DFT results

We ran rev-vdW-DF2 on the reaction B2* → 2 B* on Ir(111) and found that its boron–boron distance in the transition structure (bond being broken) is 2.17 Å, its transition-state imaginary-mode wavenumber with immobile slab atoms, sign dropped is 323 cm-1, its net Bader charge of the adsorbate at the transition state is 0.79 e and its ZPE correction to the forward barrier is -0.03 eV.